{"formula": "monoclinic As3Na3Pd", "sg": "C2/m, #12", "xc": "DFT-r2SCAN", "D(E_F) [per eV per atom]": 0.30}
{"formula": "orthorhombic La4P5Sr", "sg": "Immm, #71", "xc": "r2SCAN+rVV10", "C11 [GPa]": 113, "C12 [GPa]": 32.7, "C13 [GPa]": 64.7, "C22 [GPa]": 144, "C23 [GPa]": 33.2, "C33 [GPa]": 111}